{"compound": "amorphous InGaZnO4 of low density (4.75 g/cm³)", "system": "O atom (bonded to 4 Zn; 3.64 Å from the defect) at an O vacancy (charge 0; the missing O was bonded to 1 In and 2 Ga; nearest metals Ga at 1.5 Å, In at 1.9 Å, Ga at 2.7 Å, Zn at 3.2 Å and Zn at 3.3 Å)", "method": "HSE06 on r2SCAN geometries", "remark": "such values missed their lab check; a learned potential made the glass", "electric quadrupole coupling constant C_Q of the O-17 nucleus [MHz]": 3.25}